Calculated properties

Task: estimate the SevenNet-l3i5 (machine-learned potential) result for monoclinic Sn2GeW3O15 (space group Cm).
Answer: θD^el 383.8 K

Q: What does r2SCAN+SOC give for a neutral Si vacancy (next to 4 Ge) in GeSi2C2Sn (space group P3m1) (36-atom cell)?
A: The electronic DOS in a window of about ±0.4 eV centered on the Fermi energy is 0.103 states/eV per atom.

Q: What does LDA give for a (0001)-oriented surface of α-quartz GeO2 (space group P3_221) (5.6-Å-thick slab)?
A: The valence band maximum below the vacuum level is 8.26 eV.

Q: What does RPBE give for a (0001) thin film of Co2Fe (thickness ≈ 12 Å, indexed as {111} in the underlying cubic cell, Pt substituted for the outermost Co)?
A: The total magnetic moment per atom is 1.56 Bohr magnetons per atom.